Simulation summary

ωB97X-D3(BJ) gives gaseous ScCl3(CO)⁻ (doublet, anion of: carbonyltrichloroscandium) a Hirshfeld charge on the Sc atom of 0.32 e, a least positive Hirshfeld charge on one Cl atom of -0.38 e, a most positive Hirshfeld charge on one Cl atom of -0.35 e, a Hirshfeld charge on the carbonyl ligand of -0.23 e, a Hirshfeld spin population on the Sc atom of 0.38 and a lowest Hirshfeld spin population on one Cl atom of 0.01.

ωB97X-D3(BJ) gives gaseous ScCp⁺ (doublet, cation of: (cyclopentadienyl)scandium) a Hirshfeld charge on the Sc atom of 0.94 e, a Hirshfeld charge on the cyclopentadienyl ligand of 0.06 e, a Hirshfeld spin population on the Sc atom of 0.90 and a Hirshfeld spin population on the cyclopentadienyl ligand of 0.10.

ωB97X-D3(BJ) predicts that gaseous ScCl3(OMe2)⁺ (doublet, cation of: trichloro(dimethyl ether)scandium) has a Hirshfeld charge on the Sc atom of 0.65 e, a least positive Hirshfeld charge on one Cl atom of -0.15 e, a most positive Hirshfeld charge on one Cl atom of 0.03 e, a Hirshfeld charge on the dimethyl ether ligand of 0.44 e, a Hirshfeld spin population on the Sc atom of 0.01 and a lowest Hirshfeld spin population on one Cl atom of 0.00.

ωB97X-D3(BJ) predicts that gaseous Sc(OMe)2 (name: dimethoxoscandium) has a Hirshfeld charge on the Sc atom of 0.55 e, a Hirshfeld charge on each methoxo ligand of -0.28 e, a Hirshfeld spin population on the Sc atom of 0.96 and a Hirshfeld spin population on each methoxo ligand of 0.02.